DFT results

cubic Ba₂YMoO₆ in Fm3̄m, cubic, Sn_Mo, 1 of 4 replaced | HSE06 | substitutional energy -0.14 eV
monoclinic ordered Sn₀.₃₇₅Ge₀.₀₆₂₅Si₀.₅₆₂₅ in Cm, monoclinic, Pb_Si (site 8 of 9), 1 of 27 replaced | PBEsol | substitutional energy 0.41 eV
rhombohedral Sc₃C₂ in R3̄c, rhombohedral, Lu_Sc, 1 of 18 replaced | PBEsol | substitutional energy 0.30 eV
L12 TiPt₃ in Pm3̄m, cubic, Cu_Ti, 1 of 8 replaced | r2SCAN (remark: doubtful) | substitutional energy 2.05 eV